Calculated properties

vdW-DF3-opt2 predicts that the (010) surface of SrInClBr2 (P21/m) (14.1 Å film) has an electron affinity of 2.61 eV.

HISS predicts that orthorhombic Al$_5$GaMn$_2$ (Cmmm, orthorhombic) has a computed band gap of 0.00 eV.

LDA gives the neutral magnesium vacancy in tetragonal B$_2$MgS$_4$ (I4/m, tetragonal) (56-atom cell, μ$_i$ = μ$_i$(pure element)) (remark: doubtful: it includes the strain energy of another functional's geometry) a formation energy of 4.48 eV.

OFR2 gives rhombohedral AlCrGaInO$_6$ (R3, rhombohedral) a magnetic moment of 0.30 μB per atom.

r²SCAN gives the (110) surface plane of tetragonal Al$_4$CoNi$_2$Pt (P4mm, tetragonal) (10.2 Å thick layer) a work function of 4.89 eV.

HSE gives ZrNi4In (F-43m) a density of states within about 0.4 eV of the Fermi level of 0.588 states/eV per atom.

PET-OMAD-S (machine-learned potential) gives the (110) surface plane of monoclinic Mo$_4$Nb$_4$W$_3$ (C2/m, monoclinic) (4.4 Å thick layer) a surface energy of 2.90 J/m².

r²SCAN predicts that the (100) surface of FrNa2SbS4 (I-42m) (11.0 Å film) has a computed smallest direct gap of 2.628 eV.